1. Ti8ON7 [Fm-3m]: DFT (r2SCAN) net moment 0.00 μB/atom
2. CuPdSe<sub>2</sub> [C2/m, no. 12]: DFT (r2SCAN) net moment 0.00 μB/atom
3. lead polonide [Fm-3m, no. 225]: r2SCAN+rVV10 net moment 0.00 μB/atom
4. Y<sub>3</sub>CuGeSe<sub>7</sub> [P6<sub>3</sub>, no. 173]: DFT (r2SCAN) net moment 0.00 μB/atom
5. Zr<sub>3</sub>OsO [Cmcm, no. 63]: DFT (r2SCAN) net moment 0.00 μB/atom
6. SrCu [P6<sub>3</sub>/mmc, no. 194]: r2SCAN+rVV10 net moment 0.00 μB/atom
7. Sc<sub>2</sub>Zn<sub>3</sub>Al<sub>3</sub> [Pmmm, no. 47]: r2SCAN+rVV10 net moment 0.00 μB/atom
8. Ti<sub>3</sub>C<sub>2</sub>N [Immm, no. 71]: DFT-PBEsol net moment 0.00 μB/atom
9. BaTe<sub>4</sub>O<sub>9</sub> [C2/c, no. 15]: hybrid DFT (HSE06) net moment 0.00 μB/atom
10. CoIr<sub>8</sub> [I4/mmm, no. 139]: DFT (r2SCAN) net moment 0.00 μB/atom
11. Mg3V4(PO4)6 [P-1]: r2SCAN+U net moment 0.00 μB/atom
12. AlGe [F-43m, no. 216]: DFT (r2SCAN) net moment 0.00 μB/atom
13. Cu<sub>6</sub>AlGe [Pmm2, no. 25]: DFT (r2SCAN) net moment 0.00 μB/atom
14. Ba<sub>7</sub>Cu<sub>24</sub>ZnO<sub>32</sub> [Fmm2, no. 42]: DFT-PBEsol (remark: the magnetic order is undecided) net moment 0.00 μB/atom
15. L12 Ni<sub>3</sub>Ge: DFT (r2SCAN) (remark: the magnetic order is undecided) net moment 0.03 μB/atom
16. Cu<sub>3</sub>InO<sub>6</sub> [R-3m, no. 166]: r2SCAN+rVV10 net moment 0.00 μB/atom
17. Sr<sub>2</sub>Pt<sub>2</sub>Sn [C2/c, no. 15]: DFT (r2SCAN) net moment 0.00 μB/atom
18. Sc<sub>31</sub>AlO<sub>32</sub>(O<sub>2</sub>)<sub>16</sub> [Cm, no. 8]: DFT (r2SCAN) net moment 0.00 μB/atom
19. LaSc<sub>15</sub>Ta<sub>16</sub>O<sub>64</sub> [C2, no. 5]: DFT (r2SCAN) net moment 0.00 μB/atom
20. ScHf3N [Pm-3m]: DFT (r2SCAN) net moment 0.00 μB/atom
21. antiperovskite Ca<sub>3</sub>SnO [Pm-3m, no. 221]: r2SCANh net moment 0.00 μB/atom
22. ZnGaAsS [R3m, no. 160]: HSE06+D3 net moment 0.00 μB/atom
23. MgPtIn [Pnma]: r2SCAN+rVV10 net moment 0.00 μB/atom
24. Ba<sub>15</sub>CaHf<sub>16</sub>O<sub>48</sub> [Cm, no. 8]: r2SCAN0 net moment 0.00 μB/atom
25. D019 WCo3 [P63/mmc]: DFT (r2SCAN) net moment 0.00 μB/atom
26. Hf2TcGa2 [P4/mbm]: DFT (r2SCAN) net moment 0.00 μB/atom
27. Ta2VOs [Fm-3m]: DFT (r2SCAN) (remark: the magnetic order is undecided) net moment 0.00 μB/atom
28. Cd3Zn12MnSe16 [I-43m]: DFT (r2SCAN) (remark: the magnetic order is undecided) net moment 0.16 μB/atom
29. CdAsP [I2<sub>1</sub>2<sub>1</sub>2<sub>1</sub>, no. 24]: r2SCANh net moment 0.00 μB/atom
30. AgMg2AlTe4 [I-42m]: HSEsol net moment 0.00 μB/atom
31. Ba<sub>4</sub>Ge<sub>2</sub>O [P2<sub>1</sub>/m, no. 11]: DFT (r2SCAN) net moment 0.00 μB/atom
32. lithium calcium germanate [I-42m, no. 121]: hybrid DFT (HSE06) net moment 0.00 μB/atom